crystal & case & functional & remark & log₁₀ of the net reaction rate per surface site (s⁻¹) at 150 °C, side reactions ignored & log₁₀ of the net reaction rate per surface site (s⁻¹) at 250 °C, side reactions ignored & log₁₀ of the net reaction rate per surface site (s⁻¹) at 350 °C, side reactions ignored & log₁₀ of the net reaction rate per surface site (s⁻¹) at 450 °C, side reactions ignored \\
\hline
non-crystalline SiO$_{2}$ with 4.1 surface OH groups per square nanometer & reaction C5H9O2* + H* → tBuCOOH at a full inhibitor layer of pivalic acid (bound by tBuCOOH + OH* → C5H9O2* + H2O; 2.8 per nm²), in-plane cell area 1.45 nm² & transition-state theory on ωB97M-V//r2SCAN+rVV10 & r2SCAN+rVV10 missed its lab check on layers' densities and losses; an approximate top, which may be no true saddle; an unconfirmed saddle; one patch of a glass that a learned potential made; the loss may only thin the layer; the saddle covers only part of the step; the slab has a lower form; with estimated vibrations & -5.1 & -0.6 & 2.3 & 4.3 \\